HfZr2SnC4 (P3m1) was studied in hybrid DFT (HSE06), where its calculated band gap equals 1.5 eV.
MoRh$_2$Cu intermetallic (I4/mmm, no. 139) was studied in optB88-vdW, where its calculated band gap equals 0.0 eV.
Within AM05, ordered Mg$_{0.25}$Hg$_{0.75}$O (P-43m, no. 215) is found to have a calculated band gap of 0.0 eV.
When unstrained SrSnO3 (Pnma) is measured, the band gap is 3.93 eV. strontium tin oxide (Imma, no. 74) (shear strain of +2.25% between the [010] and [100] directions) was studied in EV93, where its calculated band gap equals 2.3 eV.